## non-crystalline In-Zn oxide of metal composition In:Zn = 1:1, In atom (neighbours O at 2.08, 2.14, 2.16, 2.17 and 2.19 Å; H at 2.43 Å; nearest metal Zn at 3.05 Å; 2.43 Å from the defect) at interstitial H (charge 0; as H on metal; nearest metals Zn at 1.7 Å, Zn at 1.8 Å, In at 2.4 Å, Zn at 3.2 Å and In at 3.3 Å)
HSE06 on r2SCAN geometries results
remark: a learned potential made the glass; the structure isn't a minimum in HSE06; this method's Ga and In couplings were 30 to 70% too small in two measured radicals; the isotropic part lacks core polarization; this form is never the stable one in HSE06
¹¹⁵In hyperfine tensor average (A_xx + A_yy + A_zz)/3: -57.0 MHz
smallest-magnitude principal value of the ¹¹⁵In hyperfine tensor: -54.5 MHz
¹¹⁵In HFCC (intermediate-magnitude principal component): -58.0 MHz
principal value of A(¹¹⁵In) with the largest magnitude: -58.6 MHz

## chlorine at the Σ13 (510)[001] symmetric tilt boundary of face-centered cubic Cu, one solute atom per 0.98 nm²
r²SCAN results
remark: not checked against measurements
E(solute at its most stable site on either fracture surface) − E(solute on a substitutional site in bulk Cu): -4.22 eV

## single Bi atom on freestanding 1T-TiS₂ monolayer with two S vacancies at nearest sites on opposite faces
r2SCAN+rVV10 results
remark: this method missed its lab check; the empty opening is metastable
E_ads at the most favorable site, referenced to the isolated atom, positive for binding: 1.96 eV
E_TS − E_free atom for penetration through the sheet: -0.55 eV
adsorption energy at the most stable site relative to bulk Bi, negative if more stable than the bulk: 0.58 eV
ΔE_TS for passing through the sheet (ref. bulk Bi): 2.00 eV
relative energy of the deepest site (zero: adatom on pristine sheet): -0.67 eV
saddle-point energy for permeation through the sheet, relative to an adatom on the pristine sheet: 0.74 eV

## O at an interstitial site in amorphous In-Ga oxide (In:Ga = 2:1 at. ratio), at a site where it rests at charge 0 as a peroxide ion, with O bonded to Ga at 1.86 Å, In at 2.17 Å, and O bonded to In at 2.22 Å, In at 2.52 Å, Fermi level at the conduction band minimum, against ½O2
HSE results
remark: a learned potential made the glass; not checked against measurements, and a related check on crystals missed; one site in one model
E_form, charge state 0: 0.96 eV

## self-trapped holes (a peroxide at charge +2) in amorphous In-Ga-Zn oxide (In:Ga:Zn = 4:2:3), on atoms within a few Å of an O site at the top of the valence band, originally bonded to In at 2.10 Å, In at 2.11 Å, In at 2.17 Å, Zn at 2.34 Å
HSE results
remark: a learned potential made the glass; not checked against measurements, and a related check on crystals missed; a single hole may be bound too weakly; one site in one model
(1+/2+) charge transition level below the CBM: 1.29 eV
(0/1+) charge transition level below the CBM: 1.76 eV
(1+/2+) charge transition level above the VBM: 1.07 eV
(0/1+) charge transition level above the VBM: 0.60 eV

## Ti₃B₄ (Immm), averaged over orientations, single crystal with fully diffuse surfaces
r2SCAN + a Boltzmann size-effect model results
remark: not checked against measurements; its bulk resistivity comes from a calculation that missed its lab check
resistivity at 295 K for a film thickness of 5 nm: 31.2 micro-ohm cm
resistivity at 295 K for a film thickness of 10 nm: 23.3 micro-ohm cm
resistivity at 295 K for a film thickness of 20 nm: 18.9 micro-ohm cm
resistivity at 295 K for a film thickness of 50 nm: 16.3 micro-ohm cm

## alpha-quartz SiO₂, aluminum incorporated on the silicon sublattice, in its lowest form at each charge
r²SCAN results
remark: the supercell may bias an open shell's anisotropy; not checked against measurements
sensitivity of the defect formation energy to biaxial tensile strain in the (001) plane, charge state +1, electron chemical potential at the VBM: -36 meV/%
strain sensitivity of the defect formation energy under [100] uniaxial tensile stress, signed minimum over orientations (q = +1, Fermi level at VBM): -25 meV/%
strain coefficient of the formation energy (tension positive) for uniaxial loading along [100] with free lateral relaxation, most positive over orientations, charge +1, Fermi level at E_V: 5 meV/%

## amorphous Si3N4 with 4.3 NH2 and 4.3 NH per nm², carrying the product of N-H* + Ru(EtCp)2 → N-Ru(EtCp)* + EtCpH, reaction Ru(EtCp)* + H2 → RuH* + EtCpH, 1.16 nm² cell
r2SCAN+rVV10 results
remark: not checked against measurements; its edge-sharing tetrahedra may be unusually reactive; one patch of a glass that a learned potential made; the precursor's own reaction is doubtful; the slab has a lower form
activation barrier from the adsorbed state: 0.78 eV
energy of the transition state with respect to the separated reactants: 0.67 eV
net reaction energy with reactants and products at infinite separation: 3.25 eV
energy of the separated products relative to the separated reactants, with surface annealing: 2.61 eV

## oxygen vacancy in a metal-insulator-metal structure with amorphous Al₂O₃ and Ru(0001) electrodes, 5.5 Å from the electrode's outer plane at interface 2, in the amorphous Al2O3, at a site bonded to 3 Al, 10.5×10¹³ per cm²
HSE results
remark: one site in one model; includes a wider rearrangement of the stack; run without spin; not checked against measurements
ΔE_f at the gate-electrode Fermi level, O₂ molecules as reference: 4.78 eV
O scavenging energy with the electrode interior taking up this site's O interstitially (negative = energy gain): 5.88 eV
O transfer energy from this site to the nearer interface (negative = favourable): 1.79 eV

## interface joining the (111) face of fcc copper to the (010) face of MnP-type PdSi, listed from the bottom up, matched at 24:4 surface cells, strained by up to 1.4%, each crystal's close-packed rows turned from the last one's by 5°
r²SCAN results
remark: an idealized interface
areal Bader charge density of the bottom Cu: 0.0 e/nm²
net Bader charge per unit area on the top PdSi: 0.0 e/nm²

## NbAs (I4₁md), free-standing (112) slab, 0.68 nm thick,, 6 atomic layers, unlike faces with the top one Nb-terminated, 300 K, current along [1-10]
PBEsol on rescaled r2SCAN geometries results
remark: not checked against measurements; functionals differ widely on its moments
ballistic conductance per unit width G/W: 3.56 G₀/nm
ballistic conductance per unit cross-sectional area: 0.409 ×10¹⁵ S/m²
ballistic conductance per unit area normalised by its bulk value: 6.65
relative conductivity σ/σ_bulk (constant-τ approximation, same τ for both): 2.21
ratio of majority-spin to total ballistic conductance: 51 %

## unsupported 2-cation-layer (111) slab cleaved from ferroelectric o-ZrO₂ (Pca21), polar axis c, with 4 H2O taken up on each face per 46 Å² cell
r2SCAN+rVV10 results
remark: not checked against measurements
film-center polar displacement along the bulk polar direction divided by the bulk polar displacement: 69 %
absolute in-plane polar displacement of the cations with respect to the anions at mid-film: 0.211 Å
out-of-plane cation displacement relative to the anions at the slab centre (towards the positive face): 0.049 Å

## amorphous In-Ga-Zn oxide (In:Ga:Zn = 5:1:3), Zn atom (bonded to 4 O at 1.90 to 2.47 Å), defect-free, quenched sample 2
r²SCAN results
remark: such values missed their lab check; a learned potential made the glass
⁶⁷Zn quadrupole coupling constant (C_Q): 40.6 MHz
asymmetry parameter η of the electric field gradient tensor: 0.45

## amorphous In-Ga-Zn oxide (In:Ga:Zn = 1:1:2), Zn atom (neighbours O at 1.99, 2.08, 2.13 and 2.23 Å; H at 1.74 Å; nearest metal In at 3.02 Å; 1.74 Å from the defect) at an O vacancy holding one H (charge 0; as H on metal; the missing O was bonded to 1 In and 3 Zn; nearest metals Zn at 1.7 Å, In at 1.9 Å, Zn at 2.1 Å, Zn at 2.6 Å and Zn at 3.5 Å)
LAK on r2SCAN geometries results
remark: not checked against measurements; a learned potential made the glass; it may ionize in a larger cell; the isotropic part lacks core polarization; this form is never the stable one in HSE06
isotropic ⁶⁷Zn hyperfine coupling constant: 69.3 MHz
principal ⁶⁷Zn HFCC (smallest in magnitude): 66.2 MHz
zinc-67 principal hyperfine parameter A of intermediate magnitude: 66.8 MHz
largest-magnitude principal value of the ⁶⁷Zn hyperfine tensor: 74.9 MHz

## ScAl (Pm3̄m), off-center Cl on the Al site
r2SCAN + defect scattering theory results
remark: not checked against measurements
dilute-limit defect resistivity per at.%: 22.3 μΩ cm per at.%

## Cu3Au-type PdCu₃, r2SCAN structure
LAK + Boltzmann transport with a constant relaxation time results
remark: the same calculation in r2SCAN missed its lab check on Hall coefficients for a constant mean free path
ordinary low-field Hall coefficient R_H at 295 K (negative for electrons): -0.834 ×10⁻¹⁰ m³/C

## InGaZnO₄ in a low-density amorphous state at 5.53 g/cm³, Ga atom (bonded to 4 O; 2.47 Å from the defect) at an O vacancy holding two H (charge +2; as one H on metal and a hydroxyl; the missing O was bonded to 2 In, 1 Ga and 1 Zn; nearest metals Ga at 1.7 Å, Zn at 2.0 Å, In at 2.6 Å, In at 2.9 Å and Ga at 3.1 Å)
r²SCAN results
remark: such values missed their lab check; a learned potential made the glass
quadrupole interaction constant C_Q of the ⁷¹Ga nucleus: 37.8 MHz
asymmetry parameter η of the electric field gradient tensor: 0.82

## amorphous In-Ga-Zn oxide (In:Ga:Zn = 3:1:2), O atom (neighbours Zn at 1.95 Å (which has 4 O), Ga at 2.14 Å (5 O), In at 2.19 Å (6 O), In at 2.24 Å (6 O); H at 2.24 Å; 2.24 Å from the defect) at interstitial H (charge 0; as H on metal; nearest metals Zn at 1.7 Å, In at 2.6 Å, In at 2.7 Å, Zn at 3.0 Å and Ga at 3.0 Å)
r²SCAN results
remark: a learned potential made the glass; the structure isn't a minimum in HSE06; this form is never the stable one in HSE06
spin-up minus spin-down s-electron count in the atomic PAW sphere: 0.004 electrons
p component of the local spin magnetization in the PAW sphere: 0.085 electrons

## amorphous mixed oxide of indium, gallium and zinc in the atomic proportions 2:2:1, O atom (bonded to 1 In, 1 Ga and 1 Zn; 3.89 Å from the defect) at interstitial H (charge +1; as a hydroxyl; nearest metals Zn at 2.3 Å, Zn at 2.5 Å, In at 2.7 Å, Ga at 2.9 Å and Ga at 3.0 Å)
LAK on r2SCAN geometries results
remark: such values missed their lab check; a learned potential made the glass; includes a lasting rearrangement of the glass
¹⁷O quadrupole coupling constant (C_Q): 3.63 MHz

## SiC (P6₃mc), γ-line for a rigid shift of 1/3[11̄00] on the (0001) plane, 6H polytype, in the glide set, with 10×10²⁰ free electrons per cm³
LDA on r2SCAN geometries results
remark: not checked against measurements
unstable stacking fault energy γ_usf with relaxation only normal to the slip plane: 3017 mJ/m²
GSFE at full slip (normal relaxation only): -22.2 mJ/m²

## F⁻ production by DEA to gas-phase NbFCl with NbCl as the neutral fragment
B2GP-PLYP-D3(BJ)//ωB97X-D3(BJ) results
remark: not checked against measurements
thermochemical threshold at 0 K: 3.17 eV

## reaction SiCl₃N(CH₃)₂* → N(CH₃)₂* + SiCl₃* on Si-terminated PtSi(011) (axes b < a < c)
harmonic transition-state theory on r2SCAN+rVV10//rev-vdW-DF2 results
remark: the same calculation in rev-vdW-DF2 missed its lab check on barriers
decadic logarithm of the forward rate coefficient in s⁻¹ at 200 °C: 5.2
decadic logarithm of the forward rate coefficient in s⁻¹ at 300 °C: 6.5
decadic logarithm of the forward rate coefficient in s⁻¹ at 400 °C: 7.4
log10 of the reverse rate constant in s⁻¹ at 300 °C, per site at unit coverages: -5.6
log10 of the reaction probability per incident gas molecule at 300 °C: -3.0

## the reaction CH3CH* → CH2CH* + H* on Si-terminated Mo5Si3(110)
harmonic transition-state theory on RPBE//rev-vdW-DF2 results
decadic logarithm of the forward rate coefficient in s⁻¹ at 200 °C: 2.3
decadic logarithm of the forward rate coefficient in s⁻¹ at 300 °C: 4.1
decadic logarithm of the forward rate coefficient in s⁻¹ at 400 °C: 5.3
log10 of the reverse rate constant in s⁻¹ at 300 °C, per site at unit coverages: 5.1

## 0.25 ML O(fcc)/Ir(111)-(2×2), Cl atom (bonded to Si, and to Ir of the surface) of intact adsorbed Si2Cl6, coverage 0.98 per nm²
r2SCAN on r2SCAN+rVV10 geometries results
remark: at best metastable, as a reacted form is lower
initial-state Bader charge of Cl (no core hole): -0.68 e
net Bader charge of the core-ionized chlorine atom, core-hole charge included: -0.07 e
number of electrons gained by the adsorbate on core-hole formation from Bader analysis, which overestimates the charge transfer: 0.38